hexagonal palladium silicide (space group P-62m), 0.2 at% Si above stoichiometry | PBEsol + transition-state theory with r2SCAN vibrations (remark: the same calculation in r2SCAN missed its lab check on diffusion in compounds; a lower path may exist; the crystal distorts easily, so it may depend on the cell) | local Arrhenius slope −kB ∂ln D/∂(1/T) at 300 °C for net-transport, non-tracer D of whole formula units within the basal plane 2.56 eV
vacancy-compensated Sc-doped Pca2₁ Hf0.5Zr0.5O2, Sc on 6.25% of cation sites and vacancies on 1.56% of O sites, ε = 0% (biaxial), (111) film, Hf15Zr15Sc2O63 SQS supercell, uniform P reversal, oxygen moving across the cation planes via a Pbcm structure | r2SCAN+rVV10 | V/N_cation at the transition state 33.01 Å^3 | computed VBM–CBM gap (at the transition state) 3.86 eV
a-Al2O3/a-InGaZn4O7 stack, Al atom (bonded to 5 O at 1.80 to 2.10 Å; 4.1 Å from the defect's centre; 3.1 Å into the amorphous Al2O3 from the interface) at an O vacancy with added 2 H (charge +4; 0.3 Å into the amorphous InGaZn4O7 from the interface) in a stack | r2SCAN ΔSCF on HSE06 geometries (remark: atoms' shifts narrowly missed their lab check; one small model of the interface; includes a wider rearrangement of the stack; atoms move off their sites; the passivant doesn't stay bonded at the defect; the frozen core made Al's shifts 12% off in test molecules) | XPS binding-energy shift of Al 2p from the same atom's defect-free value 1.81 eV
fluorinated monoclinic HfO2(-111) with 18.3 × 10¹⁴ F atoms/cm², one impact of a neutral 15 eV Ar atom, incident along the normal, on a line that passes 1.14 Å from F 1.0 Å above the top and 1.30 Å from Hf 0.5 Å below the top, slab at 0 K | r2SCAN molecular dynamics (remark: the total energy wasn't well conserved; one trajectory, not a mean) | max. recoil KE of any O slab atom 0.89 eV | max. recoil KE of any Hf slab atom 1.04 eV | max. recoil KE of any F slab atom 3.40 eV
vacancy-compensated Mg-doped Pca2₁ HfO2, Mg on 3.12% of cation sites and vacancies on 1.56% of O sites, film orientation (111), biaxial strain -1%, one Hf31MgO63 SQS, switching path: uniform, polar ↔ spacer layer swap | r2SCAN (remark: the same calculation in r2SCAN+rVV10 missed its lab check; another path to the same state is lower; real films switch at far lower fields) | homogeneous-switching coercive field from the path's steepest slope, forward 12.9 MV/cm | theoretical intrinsic coercivity from the steepest slope of the polarization-reversal path, backward 9.2 MV/cm
gas-phase reaction Ir(iPr-amd)(CO)2 → Ir(CO)2 + iPr-amd, iPr-amd: N,N'-diisopropylacetamidinato | r2SCAN-D4//PBE0-D3(BJ) (remark: not checked against measurements; spin-orbit coupling is treated only roughly) | bond dissociation enthalpy at 298 K 426.4 kJ mol⁻¹
gaseous AlH2(hmds), name: (bis(trimethylsilyl)amido)dihydridoaluminium | ωB97X-D3(BJ) | Al partial atomic charge (Hirshfeld) 0.51 e | Hirshfeld partial charge of each terminal H ligand at the Al center -0.16 e | Hirshfeld charge on the bis(trimethylsilyl)amido ligand -0.18 e
gaseous Nb(NH2)4, name: tetraamidoniobium | B2GP-PLYP-D3(BJ)//ωB97X-D3(BJ) (remark: not checked against measurements; a ground state's spin is unsure; the ion is at best metastable) | adiabatic electron affinity -0.42 eV | vertical detachment energy (VDE) of the anion 0.62 eV